First-principles data

RuH(O)F3 + AlH3 → RuH2(O)F2 + AlH2F (gas-phase ligand exchange) by ωB97X-D3(BJ) (remark: a species has a lower, rearranged form) => r(Ru–H) for the bond formed in the first product 1.57 angstrom, first-product Mayer bond order for the newly created Ru–H bond 0.88, q_Ru (Hirshfeld, product 1) 0.75 e